- (1 0 0)-oriented Mg2N4SiSn surface (I-4), film thickness 7.1 Å: PW91 (remark: doubtful: it includes the strain energy of another functional's geometry) surface formation energy 2.81 J/m2
- BiSbSTe2, sheet: PBE (remark: doubtful) valence band maximum below the vacuum level 5.10 eV
- BCoFe (Ima2), point defect V_Fe^0, 24-atom supercell at +1.5% (001) epitaxial strain, {100} in tetragonal indexing: PBEsol mean outward relaxation of the nearest neighbours around the defect -0.030 Å, greatest distance moved by any host atom 0.090 Å
- (1 1 0)-oriented AgInLi2 surface (F-43m), film thickness 9.2 Å: r2SCAN theoretical energy gap 0.00 eV
- IrPd3 (P21/m), (010) surface, 5.8 Å film: PW91 (remark: doubtful: it includes the strain energy of another functional's geometry) surface formation energy 1.79 J/m2
- (0 1 0)-oriented AsIn3PSb surface (Cm), film thickness 4.4 Å: HSE06 valence band maximum below the vacuum level 5.48 eV
- Ni3Pd3Rb4S8 (C2), point defect Ni_Pd^0 (site 3 of 3), 36 atoms per supercell: HSE06 theoretical maximum gap around the Fermi energy 2.249 eV, theoretical electronic gap between occupied and empty levels 2.249 eV
- SeTaTe (R3m), 2D form, 4 layers thick: PBEsol (remark: doubtful) E_vac − EF 5.29 eV
- ZrSnSe4 (P2/m), sheet, 1 layer: LDA N(E) within ~0.2 eV of EF 0.216 states/eV per atom
- CuZnSn (Fmmm): PET-MAD-S 1.6 (machine-learned potential) isotropic shear modulus μ (Hill approximation) 24.42 GPa, VRH-averaged elastic modulus E 65.21 GPa
- In4N3P (P-43m), point defect V_P^0, 32-site supercell, all Δμ = 0 relative to the elemental phases: r2SCAN defect formation enthalpy ΔHf 1.30 eV
- face-centered cubic elemental lithium: PBEsol unit cell dimension a 4.311 Å, ρ 0.575 g/cc, mean NN distance 3.048 Å, closest atom–atom distance 3.048 Å [measured: a = 4.379 Å (β, fcc), density 0.5445 g/cm³ (ccp, 78 K)]